Crystal & Functional & Remark & Energy of substitutional N relative to the lowest-energy N configuration there [eV] & E(N_i) − E(most stable N state there) [eV] \\
\hline
N diffusion in bulk bcc Ta & RPBE & the same calculation in r2SCAN missed its lab check & 2.51 & 0.00 \\